First-principles data

With RPBE ΔSCF on r2SCAN+rVV10 geometries, we obtain for a surface Ru atom (bonded to H and 9 Ru, and to C of the adsorbate; level with the adsorbate-free surface's top heavy atom; one of 2 alike) beside intact adsorbed Hf(MeCp)2Me(OMe) on clean Ru(0001) surface (adsorbed at a surface density of 0.63 × 10¹⁴ per cm²) (remark: its lab check passed, but had no case like this; partly dissociated, with a bond stretched by over 18%; at best metastable, as a reacted form is lower) a Ru 3d5/2 binding energy (referenced to the Fermi level, calibrated to one measured line) of 279.69 eV and a Ru 3d5/2 CLS relative to the substrate component of -0.30 eV.
Calculations on a Ru atom (in a molecule with no bond to the surface; bonded to 10 C) of intact adsorbed (benzene)(1,3-cyclohexadiene)ruthenium on am-Al₂O₃ with a surface OH concentration of 7.2 per nm² (adsorbed at a surface density of 0.90 × 10¹⁴ per cm²) with r2SCAN ΔSCF on r2SCAN+rVV10 geometries (remark: its lab check passed, but had no case like this; one small patch, and a learned potential made the glass; the surface is metastable, as it has a lower form; its calibration, in a metal, may not carry over; less sure for a transition metal in a compound) yield an EB(Ru 3d5/2) (adsorbate-free surface E_vac = 0, calibrated to one experimental line) of 284.83 eV.
With HSE06 ΔSCF on r2SCAN+rVV10 geometries, we obtain for a Ru atom (in O3Ru; bonded to 3 O, and to Ge of the surface) of reacted RuO4 (split into O2Ru (on Ge and Si), O (on Si) and O (on Ge and Si)) on Si₀.₅Ge₀.₅(100) passivated with OH on the Si end and H on the Ge end of every dimer, switching sides from one dimer to the next in the row (adsorbed at a surface density of 0.82 × 10¹⁴ per cm²) (remark: its lab check passed, but had no case like this; one random arrangement of the alloy; its calibration, in a metal, may not carry over; other products may be lower; less sure, as electrons probably drifted into a level that the hole pulls down; less sure for a transition metal in a compound) an EB(Ru 3d5/2) (adsorbate-free surface E_vac = 0, calibrated to one experimental line) of 286.24 eV.
With r2SCAN ΔSCF on r2SCAN+rVV10 geometries, we obtain for a Ru atom (in C5H5Ru; bonded to 5 C, and to O and 2 Pt of the surface) of the adsorbed product of the step RuCp2 → Ru(C5H5)* + C5H5* on Pt(111)-(2×2) with 0.25 ML of O in fcc sites (adsorbed at a surface density of 0.94 × 10¹⁴ per cm²) (remark: its lab check passed, but had no case like this; the program warned about the relaxation's electronic state; its calibration, in a metal, may not carry over; the product may have lower forms; less sure for a transition metal in a compound) a Ru 3d5/2 binding energy (referenced to the Fermi level, calibrated to one measured line) of 280.26 eV.